crystal	symmetry	method	reflectance (λ = 450 nm) [%]	reflectance (λ = 550 nm) [%]	reflectance (λ = 633 nm) [%]	reflectance (λ = 650 nm) [%]
CuSc2Se4	Fd-3m	r2SCAN	36	25	18	18
CaLa4Te5	I4/mmm	r²SCAN+rVV10	15	14	20	20
Ca4Cu2Au5	P2/m	r2SCAN	50	53	54	54
TiPd4Zn3	Pmma	r2SCAN	54	57	55	54
Ti6CO2N3	C2/m	r2SCAN	46	67	73	74
Ba3Au2In3	Cmcm	r2SCAN	46	44	47	46
SrPdBi	P6_3/mmc	r²SCAN+rVV10	47	41	42	41
Ti2MnB2	P4/mbm	r2SCAN	58	55	53	53
Sr2Pd3Ag	R-3m	r2SCAN	48	55	53	52
Zr2GeSb	R-3m	r2SCAN	45	48	49	49
Sr2Rh5B4	Fmmm	r2SCAN	41	46	53	54
Mg14AlSb	Amm2	r2SCAN	87	86	86	86
La2PdGa3	P6_3/mmc	r2SCAN	59	62	61	60
Rh2CuB	Cmcm	r2SCAN	55	57	54	53
Pd9Al2Sb	P4/mmm	r2SCAN	63	63	64	64
YSn2Bi	P4/mmm	r²SCAN+rVV10	69	70	70	70